First-principles data

Task: estimate the DFT-PBE result for NbW3S2Se6 [Cm] ((001) in-plane biaxial strain of +1.6%) (remark: doubtful: the average over energy may be far from the value at the Fermi level itself, and can even change the other way).
Answer: density of states N(E) averaged over approximately E_F ± 0.4 eV 0.270 states/eV per atom

Q: What does RPBE give for Mg10AlAs [Amm2] (under uniaxial strain of -2.4% in the [010] direction)?
A: The density of states N(E) averaged over approximately E_F ± 0.4 eV is 0.391 states/eV per atom.